Calculated properties

InGaZnO4 with an amorphous structure, In atom (bonded to 6 O at 2.07 to 2.32 Å), no defects, quench #4 | LAK on r²SCAN geometries (remark: such values missed their lab check, which had only other elements; a learned potential made the glass) | QCC C_Q for In-115 -201 MHz